{"formula": "(11-20)-oriented TaSnSe2 surface", "sg": "P-6m2, #187", "case": "6.8 Å film", "xc": "HSE06", "remark": "doubtful: it includes the strain energy of another functional's geometry", "surface energy σ [J/m2]": 0.86}